Computed values

Crystal, Space group, System, Method, Surface energy [J/m2]
ordered ZnSe₀.₅Te₀.₅, "R3m, #160", "(112̄0) surface plane, 4.2 Å film", DFT (PBE), 0.18
L11 CoPt, "R3̄m, #166", "(112̄0) surface plane, 9.3 Å film", SevenNet-0 (machine-learned potential), 1.99